At the HSE level, PbBi2Se2S2 (space group R-3m) shows a calculated E<sub>g</sub>^dir of 0.87 eV, a calculated electronic band gap E<sub>g</sub> with SOC included of 0.22 eV and a calculated min. direct gap (incl. SOC) of 0.22 eV.

At the r²SCAN level, PdZn<sub>3</sub> (space group I4/mmm) shows an average volume per atom of 13.9 Å³ per atom.

According to r2SCAN+U, KCrF6 (space group R-3) has a Curie temp. of 1.4 K, a MFA critical temperature T<sub>c</sub> of 1.9 K, a Weiss constant θ of 1.9 K, a magnon band width of 1.7 meV, a stiffness constant D in the magnon dispersion E = Dq² of 4.2 meV Å² and an A<sub>ex</sub> of 0.02 pJ/m.

According to r²SCAN, ScMnSi (space group P4/nmm) has an average volume per atom of 16.7 Å³ per atom.

According to r²SCAN, CsNi(CN)<sub>2</sub>Br (space group I4/mmm) has a formation energy per atom of -0.42 eV atom⁻¹.

According to r²SCAN, Mg2PtAu4 (space group I4/mmm) has a 11 component of the elastic stiffness tensor in Voigt notation of 190 GPa, a 12 component of the elastic stiffness tensor in Voigt notation of 97.3 GPa, a 13 component of the elastic stiffness tensor in Voigt notation of 103 GPa, a 33 component of the elastic stiffness tensor in Voigt notation of 149 GPa, a 44 component of the elastic stiffness tensor in Voigt notation of 65.9 GPa and a 66 component of the elastic stiffness tensor in Voigt notation of 34.2 GPa.

At the r2SCAN+rVV10 level, C<sub>3</sub>H<sub>9</sub>Cl<sub>2</sub>N<sub>5</sub> (space group P-1) shows a closest H–N contact distance of 1.01 angstrom, a closest C–H contact distance of 1.08 angstrom, a closest C–N contact distance of 1.33 angstrom and a closest H–Cl contact distance of 2.03 angstrom.

At the r2SCAN+rVV10 level, La3PtBi (space group Cmcm) shows a product of resistivity and electron mean free path along the least favourable axis of 30.5 ×10⁻¹⁶ Ω m² and a transport spin polarisation of -8 %.

According to r²SCAN, K<sub>2</sub>Mo<sub>2</sub>O<sub>5</sub>(SeO<sub>3</sub>)<sub>2</sub> (space group Pnma) has an average QTAIM charge of K of 0.89 e, an average QTAIM charge of Mo of 2.82 e, an average QTAIM charge of Se of 2.10 e and an average QTAIM charge of O of -1.06 e.

According to r²SCAN, Sc11Ag4Al9 (space group Cmmm) has a formation energy per atom of -0.40 eV atom⁻¹.

At the r2SCAN+rVV10 level, Na<sub>3</sub>ErBr<sub>6</sub> (space group C2) shows a closest Er–Br contact distance of 2.77 angstrom and a closest Na–Br contact distance of 2.91 angstrom.

According to r2SCAN+rVV10, cubic K<sub>2</sub>IrBr<sub>6</sub> has a Fermi-level DOS projected onto Ir 5d orbitals (per eV per Ir atom) of 2.42 and a Fermi-level DOS projected onto Br 4p orbitals (per eV per Br atom) of 0.36.

At the r²SCAN level, Sr<sub>2</sub>Zn<sub>5</sub>Sn<sub>3</sub> (space group Ibam) shows a number of electrons in occupied 3d states per Zn atom of 10, a Zn 3d-band center vs. E<sub>F</sub> (occupied states) of -7.64 eV, a number of electrons in occupied 5s states per Sn atom of 1.7, a Sn 5s-band center vs. E<sub>F</sub> (occupied states) of -7.63 eV, a number of electrons in occupied 5p states per Sn atom of 4.0 and a Sn 5p-band center vs. E<sub>F</sub> (occupied states) of -2.67 eV.

At the r²SCAN level, Y<sub>4</sub>In<sub>3</sub> (space group R-3) shows a closest Y–In contact distance of 3.18 angstrom and a shortest Y–Y distance of 3.31 angstrom.

At the r2SCAN+rVV10 level, La<sub>6</sub>Ge<sub>2</sub>AsTe<sub>3</sub> (space group C2/m) shows a 44 component of the elastic stiffness tensor in Voigt notation of 62.9 GPa, a 55 component of the elastic stiffness tensor in Voigt notation of 30.7 GPa, a 66 component of the elastic stiffness tensor in Voigt notation of 25.3 GPa, a 15 component of the elastic stiffness tensor in Voigt notation of 17.6 GPa, a 25 component of the elastic stiffness tensor in Voigt notation of -9.2 GPa and a 35 component of the elastic stiffness tensor in Voigt notation of -7.3 GPa.

According to r2SCAN+rVV10, 119Sn Mössbauer spectroscopy of BaSn<sub>2</sub>Sb<sub>2</sub> (space group I4/mmm) has a chemical isomer shift of tin relative to SnO<sub>2</sub> or CaSnO<sub>3</sub> of 2.46 mm/s, a nuclear quadrupole splitting of Sn of 0.95 mm/s, a principal component of the electric field gradient at the tin site of -11.5 ×10²¹ V/m² and a quadrupole asymmetry parameter for tin of 0.00.

According to r²SCAN, Ti3NbRh2 (space group P4/mmm) has a reflectance at 450 nm of 49 %, a reflectance at 550 nm of 53 %, a reflectance at 633 nm of 55 % and a reflectance at 650 nm of 56 %.

According to r2SCAN+rVV10, PaIBr<sub>3</sub> (space group C2/m) has an average Bader volume per Pa atom of 21.6 Å^3, an average Bader volume per I atom of 46.4 Å^3 and an average Bader volume per Br atom of 40.9 Å^3.

At the r²SCAN level, WMnRh<sub>2</sub> (space group I4/mmm) shows a free-carrier plasma frequency of 3.08 eV, a √⟨v_F²⟩ of 3.23 ×10⁵ m/s, a ρ<sub>0</sub> × λ of 19.4 ×10⁻¹⁶ Ω m², a plasma frequency along the direction where it is lowest of 2.53 eV, a maximum Drude plasma frequency of 3.33 eV and a ρλ along the most favorable axis of 16.8 ×10⁻¹⁶ Ω m².

At the r²SCAN level, LaMgGe (space group P4/nmm) shows a net magnetization of 0.13 T and a P(E<sub>F</sub>) of 14 %.

At the r²SCAN level, ErZnTl (space group P6<sub>3</sub>/mmc) shows an absorption cross section per unit volume of a small sphere in water from 400 to 700 nm of 16 μm²/μm³ and an absorption cross section per unit volume of a small sphere in water from 700 to 1350 nm of 5.5 μm²/μm³.

According to r²SCAN, NiSiSe (space group Pca21) has an electron effective mass along the c axis of 0.65 mₑ, an a-axis electron effective mass of 0.73 mₑ and a b-axis electron effective mass of 1.3 mₑ.

According to r²SCAN, Ba<sub>4</sub>HoPt<sub>3</sub>O<sub>12</sub> (space group C2/m) (remark: 4f levels left out) has a N(E<sub>F</sub>) with SOC of 0.39 per eV per atom.

According to r²SCAN, Nb<sub>2</sub>V<sub>3</sub>Mn (space group P6<sub>3</sub>/mmc) has a maximum sphere-projected spin moment of 1.35 μB.